First-principles data

We ran PBEsol on HSE06 geometries on B on Al's site next to a vacancy of Al in wurtzite AlN (P63mc) (charge -1, spin 1, about C1 symmetry, nucleus: Al with 4 N at 1.88 to 1.94 Å, 1.94 Å from the atom with the most spin) (remark: the isotropic part lacks core polarization) and found that its isotropic ²⁷Al hyperfine coupling a is -11.5 MHz and its axial ²⁷Al hyperfine coupling b (A∥ = a + 2b) is 0.30 MHz. When the Mg–Si complex (Mg_Al–Si_Al) in sapphire (aluminum(III) oxide) (charge -1, spin 1/2, about C1 symmetry, nucleus: Al with 6 O at 1.83 to 2.01 Å, 3.37 Å from the atom with the most spin) is calculated with PBEsol on HSE06 geometries (remark: this charge is never the stable one; the isotropic part lacks core polarization), the isotropic ²⁷Al hyperfine coupling a is 31.1 MHz and the axial ²⁷Al hyperfine coupling b (A∥ = a + 2b) is 1.19 MHz.